{"formula": "ZrF2* → ZrF* + F* on the Al-terminated D0₂₃ ZrAl3(110) surface", "xc": "RPBE//rev-vdW-DF2", "remark": "the saddle has no imaginary mode on a rigid slab", "Ea from the adsorbed reactant [eV]": 0.82}
{"formula": "reaction N2H4* → 2 NH2* on Rh(211) precovered with 1.7 hfac per nm²", "case": "1.78 nm² cell, hfac: hexafluoroacetylacetonate", "xc": "optB88-vdW//rev-vdW-DF2", "remark": "the same calculation in rev-vdW-DF2 missed its lab check on clean surfaces' barriers; the layer rearranges into a higher form than its reference, and a lower one may exist; the layer has a lower arrangement that the search missed; the search may have missed a lower arrangement of the layer", "Ea from the adsorbed reactant [eV]": 0.51}
{"formula": "the reaction CH3CH2I* → CH2CH2I* + H* on Ru(0001) precovered with 1.3 dmpd per nm²", "case": "1.59 nm² cell, dmpd: 2,4-dimethylpentadienyl", "xc": "r²SCAN+rVV10//rev-vdW-DF2", "remark": "the same calculation in rev-vdW-DF2 missed its lab check on clean surfaces' barriers; the saddle is mainly another motion than the bond's breaking; a reactant or product has no intact minimum; further bonds break past the saddle", "Ea from the adsorbed reactant [eV]": 0.16}
{"formula": "elementary step Hf(HBr)(NH2)Br2* → Hf(NH2)Br2* + HBr* on HfN(100) with mixed Hf/N termination", "xc": "rev-vdW-DF2", "remark": "this method missed its lab check; a structure isn't fully relaxed; a bond is so stretched that an adsorbate may be little more than its pieces; freeing the products takes more than this barrier; the barrier may be far too high, as the path may not begin at the reactant's lowest pose; only an estimate, as no saddle converged; a reactant or product has no intact minimum", "Ea from the adsorbed reactant [eV]": 0.42}
{"formula": "reaction cyclo[CH2CH2CHCHCH]* → CpH* + H* on Mo/Si-terminated tetragonal MoSi2(110)", "xc": "optB88-vdW//rev-vdW-DF2", "remark": "the same calculation in rev-vdW-DF2 missed its lab check", "Ea from the adsorbed reactant [eV]": 0.48}
{"formula": "the reaction CH3N(C)CHCH(O)N(CH2)CH3* → CH3N(C)CHCH(O)N(CH)CH3* + H* on Co(0001)", "xc": "RPBE//rev-vdW-DF2", "Ea from the adsorbed reactant [eV]": 0.77}
{"formula": "AlHCl* → AlCl* + H*, Al/Cu-terminated θ-CuAl2(101)", "xc": "r²SCAN+rVV10//rev-vdW-DF2", "remark": "the same calculation in rev-vdW-DF2 missed its lab check", "Ea from the adsorbed reactant [eV]": 0.24}
{"formula": "elementary step Ta(CH3)(NH3)Cl2* → Ta(CH3)(NH2)Cl2* + H* on the N-terminated (10-11) surface of ε-phase TaN", "xc": "RPBE//rev-vdW-DF2", "Ea from the adsorbed reactant [eV]": 0.98}
{"formula": "SiHCl3* → SiHCl2* + Cl*, Co/Si-terminated CoSi(100), 2.6 acac nm⁻² precoverage", "case": "1.56 nm² cell, acac: acetylacetonate", "xc": "optB88-vdW//rev-vdW-DF2", "remark": "the same calculation in rev-vdW-DF2 missed its lab check on clean surfaces' barriers; a lower path may have been missed; DFT didn't follow the whole path", "Ea from the adsorbed reactant [eV]": 1.08, "reverse reaction barrier with respect to separately adsorbed products [eV]": 1.90, "TS energy vs. gas-phase reactant [eV]": 0.38}
{"formula": "the reaction Ir(C2H4)2(acac)* → Ir(CH3C(O)CC(CH3)O)(C2H4)2* + H* on Ir(211) precovered with 7.7 CO per nm²", "case": "1.82 nm² cell, acac: acetylacetonate", "xc": "optB88-vdW//rev-vdW-DF2", "remark": "the same calculation in rev-vdW-DF2 missed its lab check on clean surfaces' barriers", "Ea from the adsorbed reactant [eV]": 1.09, "TS energy vs. gas-phase reactant [eV]": -0.06, "transition-state energy relative to that on the clean surface, both referenced to the gas phase [eV]": 2.24}
{"formula": "dissociation of adsorbed AlClI2 into AlClI* and I* on Al-terminated Ni2Al3(10-11)", "xc": "optB88-vdW//rev-vdW-DF2", "remark": "the same calculation in rev-vdW-DF2 missed its lab check", "Ea from the adsorbed reactant [eV]": 0.26, "TS energy vs. gas-phase reactant [eV]": -2.67}
{"formula": "the reaction CoCp(CO)2* → CoCp(CO)* + CO* on Si-terminated CoSi2(111) precovered with 6.1 Co per nm²", "case": "1.49 nm² cell", "xc": "r²SCAN+rVV10//rev-vdW-DF2", "remark": "the same calculation in rev-vdW-DF2 missed its lab check on clean surfaces' barriers; may include the slab's own magnetism; an adsorbed state may be short-lived; it may split as it lands", "Ea from the adsorbed reactant [eV]": 0.05}
{"formula": "reaction Al(C2H5)(Cp)* → Al(Cp)* + C2H5* on Al/Cu-terminated η2-CuAl(001) (axes b < c < a)", "xc": "rev-vdW-DF2", "remark": "this method missed its lab check", "Ea from the adsorbed reactant [eV]": 0.31}
{"formula": "dissociation of adsorbed SiHBr3 into SiHBr2* and Br* on Si-terminated Mo5Si3(110)", "xc": "rev-vdW-DF2", "remark": "this method missed its lab check", "Ea from the adsorbed reactant [eV]": 0.33, "TS energy vs. gas-phase reactant [eV]": -0.20}
{"formula": "surface reaction MoOCl4* → MoOCl3* + Cl* over Si-terminated Mo3Si(110) with a preadsorbed Cl density of 7.4 per nm²", "case": "cell cross-section 1.35 nm^2", "xc": "r²SCAN+rVV10//rev-vdW-DF2", "remark": "the same calculation in rev-vdW-DF2 missed its lab check on clean surfaces' barriers; the layer rearranges into a higher form than its reference, and a lower one may exist; only an estimate, as no saddle converged", "Ea from the adsorbed reactant [eV]": 1.37}
{"formula": "bond cleavage in adsorbed AlH2(N(CH3)2) yielding the adsorbates AlH2 and N(CH3)2 on aluminum-terminated NiAl(100)", "xc": "rev-vdW-DF2", "remark": "this method missed its lab check", "Ea from the adsorbed reactant [eV]": 0.88, "TS energy vs. gas-phase reactant [eV]": -2.21}
{"formula": "dissociation step *Al(CH3)3F → *Al(CH3)2F + *CH3 on the (321) facet of Mo", "xc": "r²SCAN+rVV10//rev-vdW-DF2", "remark": "the same calculation in rev-vdW-DF2 missed its lab check; a bond is so stretched that an adsorbate may be little more than its pieces", "Ea from the adsorbed reactant [eV]": 0.03}
{"formula": "reaction TiCl4* → TiCl3* + Cl* on Al-terminated γ-TiAl(110) precovered with 8.8 Cl per nm²", "case": "cell cross-section 1.37 nm^2", "xc": "rev-vdW-DF2", "remark": "this method missed its lab check on clean surfaces' barriers; the surface itself rearranges; the layer has a lower arrangement that the search missed; the layer rearranges into a higher form than its reference, and a lower one may exist; the search may have missed a lower arrangement of the layer; may include a further rebuilding of the surface; the layer is metastable; only an estimate, as no saddle converged", "Ea from the adsorbed reactant [eV]": 2.49}
{"formula": "reaction IrCl(CO)3* → Ir(CO)3* + Cl* on Si-terminated IrSi(011) (axes b < a < c) precovered with 7.6 I per nm²", "case": "cell cross-section 1.57 nm^2", "xc": "rev-vdW-DF2", "remark": "this method missed its lab check on clean surfaces' barriers; the saddle has no imaginary mode on a rigid slab; the layer rearranges into a higher form than its reference, and a lower one may exist", "Ea from the adsorbed reactant [eV]": 2.23, "TS energy vs. gas-phase reactant [eV]": 1.65}
{"formula": "surface reaction CH3CO_ads → CH2CO_ads + H_ads on RuAl(110), Al/Ru termination", "xc": "rev-vdW-DF2", "remark": "this method missed its lab check", "Ea from the adsorbed reactant [eV]": 0.51}
{"formula": "surface reaction SiF2N(CH3)2(a) → N(CH3)2(a) + SiF2(a) on ZrSi2(021) terminated by Si (cell with c < a < b)", "xc": "optB88-vdW//rev-vdW-DF2", "remark": "the same calculation in rev-vdW-DF2 missed its lab check", "Ea from the adsorbed reactant [eV]": 0.74}
{"formula": "Si2H6(a) → SiH3SiH2(a) + H(a) on Si-terminated t-WSi2(112) predosed to a coverage of 6.4 Br atoms/nm²", "case": "cell cross-section 1.24 nm^2", "xc": "r²SCAN+rVV10//rev-vdW-DF2", "remark": "the same calculation in rev-vdW-DF2 missed its lab check on clean surfaces' barriers; the surface itself rearranges; the layer has a lower arrangement that the search missed; the saddle has no imaginary mode on a rigid slab; the saddle is mainly another motion than the bond's breaking", "Ea from the adsorbed reactant [eV]": 1.00}
{"formula": "the reaction AlH3(N(CH3)3)* → AlH3* + N(CH3)3* on Al/Rh-terminated RhAl(110) precovered with 15.8 Rh per nm²", "case": "1.01 nm² cell", "xc": "optB88-vdW//rev-vdW-DF2", "remark": "the same calculation in rev-vdW-DF2 missed its lab check on clean surfaces' barriers; an adsorbed state may be short-lived; it may split as it lands; only an estimate, as no saddle converged", "Ea from the adsorbed reactant [eV]": 1.75}
{"formula": "SiCl3I(ads) → SiCl3(ads) + I(ads) on NiSi(010) (Ni/Si termination, b < a < c)", "xc": "rev-vdW-DF2", "remark": "this method missed its lab check", "Ea from the adsorbed reactant [eV]": 0.29, "TS energy vs. gas-phase reactant [eV]": -0.34}